Simulation summary

| Compound | Space group | Theory | Remark | Energy of mixing from NaIn2GaF6 and NaK2GaF6 in the Fm-3m structure [meV/atom] |
|---|---|---|---|---|
| NaKInGaF$_6$ | F-43m | HSE | doubtful: it includes the strain energy of another functional's geometry | 1.118 |